Computed values

* a-HfO₂ with an OH site density of 6.7 sites/nm², reaction acetone → C3H5O* + H* (as an enolate), surface cell area 1.19 nm², p = 10 Pa: transition-state theory on optB88-vdW//r²SCAN+rVV10 (remark: r2SCAN+rVV10 missed its lab check on sticking probabilities; a by-product's leaving isn't counted; one patch of a glass that a learned potential made; the product can fall back, so it assumes a further step that takes 1 s; with estimated vibrations) log10(net TOF / s⁻¹) at 150 °C, without competing reactions -9.9, log10(net TOF / s⁻¹) at 250 °C, without competing reactions -10.9, log10(net TOF / s⁻¹) at 350 °C, without competing reactions -11.6, log10(net TOF / s⁻¹) at 450 °C, without competing reactions -12.1
* bare TiN(100) surface, reaction RuCpEt(CO)2 → RuC9H10O2* (in which its C bonds to the surface's N; RuCpEt(CO)2 = dicarbonyl(cyclopentadienyl)(ethyl)ruthenium), 1.16 nm² surface unit cell: optB88-vdW//r²SCAN+rVV10 (remark: r2SCAN+rVV10 missed its lab check on barriers; the saddle may be that of another motion) Ea from the adsorbed state 0.83 eV, transition-state level, with the zero of energy at the separated reactants -0.69 eV